We ran DFT-r2SCAN on a Ga atom (neighbours O at 1.81, 1.84, 1.93 and 2.14 Å; H at 1.72 Å; nearest metal Ga at 2.78 Å; 1.72 Å from the defect) at an O vacancy holding one H (charge +1; as H on metal; the missing O was bonded to 4 Ga; nearest metals Ga at 1.8 Å, Ga at 2.0 Å, Ga at 2.2 Å, Ga at 2.2 Å and Ga at 3.3 Å) in amorphous In-Ga-O with In:Ga = 1:2 (remark: such values missed their lab check; a learned potential made the glass) and found that its quadrupole coupling C_Q of ⁷¹Ga is -25.8 MHz and its field-gradient asymmetry η is 0.51.
We ran PBEsol ΔSCF on r²SCAN+rVV10 geometries on a Mo atom (in ClMoO2; bonded to 2 O and Cl, and to Si of the surface) of the adsorbed product of the step Si-H* + MoO2Cl2 → Si-MoO2Cl* + HCl on hydrogen-terminated silicon (111) with one hydrogen atom on each outermost silicon atom (θ = 0.87 nm⁻²) (remark: not checked against measurements; the product may have lower forms; less sure, as electrons probably drifted into a level that the hole pulls down; less sure for a transition metal in a compound) and found that its core-level Mo 3d5/2 binding-energy shift (relative to Mo bonded to 2 O and 2 Cl in gaseous MoO2Cl2) is -3.98 eV.
When the mean line of the regular O atoms inside the orthorhombic HfO2 in a stack of layer of (100)-oriented o-HfO₂ with an amorphous Al₂O₃ underlayer is calculated with PBEsol ΔSCF on HSE06 geometries (remark: one small model of the interface), the core-level O 1s binding energy (from the valence band maximum of orthorhombic HfO2, calibrated to one measured line) is 528.50 eV.
When rutile-phase TiO₂ containing 2 Y in place of Ti and 1 vacant O site per 8 formula units (most energetically favorable configuration examined, (101) film epitaxially constrained to the SnO₂ lattice, symmetry P1, ideal rutile parent-cell axes) is calculated with PBEsol on r²SCAN+rVV10 geometries (remark: not checked against measurements), the mean Born effective charge of O along a is -2.60 e, the mean Born effective charge of O along b is -2.60 e and the mean Born effective charge of O along c is -3.00 e.